First-principles data

## reduced-density amorphous InGaZnO$_4$ (ρ = 5.53 g cm⁻³), O atom (neighbours Ga at 1.88 Å (which has 4 O), Ga at 1.91 Å (4 O), Zn at 2.06 Å (4 O), Zn at 2.40 Å (4 O); 2.29 Å from the defect) at an O vacancy (charge 0; the missing O was bonded to 1 In, 1 Ga and 1 Zn; nearest metals Zn at 2.2 Å, In at 2.2 Å, Ga at 2.6 Å, Zn at 3.2 Å and Zn at 3.3 Å)
r2SCAN results
remark: such values missed their lab check; a learned potential made the glass; it may ionize in a larger cell
¹⁷O QCC (C_Q): 2.70 MHz
asymmetry parameter η of the electric field gradient tensor: 0.14